DFT results

Calculations on NdGd₃Ge₄O₁₄ (No. 166) with r2SCAN (remark: without LO-TO splitting) yield a highest zone-center phonon frequency of 716 cm⁻¹.
Calculations on Y5ZrN4F4 (P2/m) with r2SCAN+D4, from the optical spectrum yield a plasma energy of the free electrons of 3.89 eV.
Calculations on K₂In₂BiSb (No. 129) with r2SCAN+rVV10 yield a ratio of the second-greatest to the greatest of the three principal plasma energies of 1, a share of sunlight that a flat surface absorbs of 57 %, a transmittance of daylight through a film 10 nm thick of 38 %, a plasmonic quality −ε1/ε2 at 1550 nm of 3.30, a reflectance at 1550 nm of 68 % and a contrast of the reflectance between polarisations at 1550 nm of 69 points.
With r2SCAN+rVV10, we obtain for the (120) surface of In₄GaN₅ (No. 33) a surface energy of 1.78 J/m².
With r2SCAN, we obtain for LaBiHf₂O₇ (No. 78) (temperature: 300) a lattice thermal conductivity along c at 300 K by the Boltzmann equation in r2SCAN of 1.11 W/(m K).
With r2SCAN, we obtain for ZnSi₈P (No. 164) a formation energy of -0.05 eV per atom.
With r2SCAN, we obtain for Li₂PtAl₃O₆ (No. 194) a formation energy of -2.71 eV per atom.
Calculations on rubidium cyanamide (No. 71) with r2SCAN+rVV10 yield a calculated band gap of 2.85 eV.
Calculations on HfVO₃ (No. 33) with r2SCAN+U yield a volume of 11.3 Å³ per atom.
With r2SCAN, we obtain for CaBe₂Ge₂ (No. 129) a shear modulus of 57 GPa and a Young's modulus of 139 GPa.
With r2SCAN+rVV10, we obtain for Ti₃Ru₃AsP₂ (No. 189) a shear modulus of 108 GPa and a Young's modulus of 280 GPa.
With an optimally tuned hybrid (PBE-based, with a spin-orbit correction), we obtain for GaGe₂Si₂As (No. 156) a calculated excess of the least direct gap over the band gap, by the optimally tuned hybrid of 0.19 eV.